We ran DFT-r2SCAN on monoclinic Zr9O2N4 (space group C2/m) and found that its heat of formation is -1.7 eV atom⁻¹.

When monoclinic LiInTeSe (space group Cc) is calculated with r2SCAN+rVV10, the heat of formation is -0.9 eV atom⁻¹.

When hexagonal Tb10Si3Sb3 (space group P-62m) is calculated with r2SCAN+rVV10, the bulk elastic modulus is 76 GPa.

When monoclinic KSi2P3 (space group C2/c) is calculated with GW (G0W0@r2SCAN), the calculated bandgap is 2.0 eV.

When y-YPS is calculated with DFT-r2SCAN, the surface V_O formation energy is 5.72 eV.

When triclinic Te17Se12 (space group P1) is calculated with r2SCAN+rVV10, the shear modulus G is 6 GPa and the Young's modulus is 15 GPa.

When cubic SrPb15Se16 (space group Im-3m) is calculated with r2SCAN+rVV10, the atomic volume is 29 A^3/atom.

We ran DFT-r2SCAN on orthorhombic Lu3TaO7 (space group C2221) and found that its shear modulus G is 91 GPa and its Young's modulus is 230 GPa.

We ran DFT-r2SCAN on TiNb4C4 (space group I4/m) and found that its mass density is 7.02 g/cc, its decomposition energy (negative if stable) is 16 meV per atom, its energy of cohesion is 7.48 eV atom⁻¹ and its DOS(EF) is 0.42 per eV per atom.

When Sr2Nb2O7 (space group Cmc21) is calculated with DD-r2SCANH with spin-orbit coupling, the calculated bandgap is 5.1 eV. Measurements on it find a band gap of 3.9 eV (layered perovskite).

When orthorhombic Os2Si (space group Pnma) is calculated with DFT-r2SCAN, the mass density is 16.96 g/cc, the decomposition energy (negative if stable) is 156 meV per atom, the energy of cohesion is 7.06 eV atom⁻¹ and the DOS(EF) is 0.58 per eV per atom.

We ran HSEsol on triclinic CaMg15Cd8Te8Se16 (space group P1) and found that its total magnetic moment per atom is 0.0 μ_B/atom.

We ran the study of a defect (r2SCAN, against HSE06's band edges) on a copper substitutional on indium in orthorhombic ordered In0.5Al0.5N (space group Pmc21) and found that its energy of formation of the defect with the Fermi energy at the gap centre, in the growth limit that favours it is 3.36 eV.

When hexagonal Nb3SbTe3 (space group P63/m) is calculated with r2SCAN+rVV10, the bulk elastic modulus is 71 GPa.

We ran HSEsol on MgTe2O5 (space group Pbcn) and found that its heat of formation is -1.5 eV atom⁻¹.

When triclinic W3TeO12 (space group P1) is calculated with DFT-r2SCAN, the atomic volume is 13 A^3/atom.

We ran the study of adsorption in HSE06 (starting from r2SCAN+rVV10's structures) on the (001) surface of monoclinic ZrS3 (zirconium trisulphide) (space group P21/m) and found that its HSE06 ΔE_ads(H) is 1.15 eV.

We ran a search for hops corrected in HSE06 (with a learned potential, which alone relaxed some or all structures) on tetragonal BaCo2Nb2O8 (space group I41/acd) (remark: here with no correction for the supercell's size) and found that its HSE06 migration barrier of interstitial Cu along the lowest-energy path is 0.956 eV.

We ran DFT-r2SCAN on monoclinic AgCr(SO4)2 (space group C2/m) and found that its heat of formation is -1.5 eV atom⁻¹.

We ran DFT-r2SCAN on tetragonal CaInN (space group P4/nmm) and found that its mass density is 5.12 g/cc, its decomposition energy (negative if stable) is 63 meV per atom, its energy of cohesion is 3.78 eV atom⁻¹ and its DOS(EF) is 0.12 per eV per atom.

When fergusonite lanthanum orthoniobate (space group C2/c) is calculated with PBE0, the total magnetic moment per atom is 0.0 μ_B/atom.

We ran DFT-r2SCAN on hexagonal V18Ga6C12O (space group P-62m) (without spin polarization) and found that its atomic volume is 11 A^3/atom.

When NaTlS3 (space group Cmc21) is calculated with r2SCAN+rVV10, the mass density is 4.43 g/cc, the decomposition energy (negative if stable) is 87 meV per atom and the energy of cohesion is 3.02 eV atom⁻¹.

We ran HSEsol on In15RhTe8S16 (space group Cm) (no spin) and found that its mass density is 4.52 g/cc.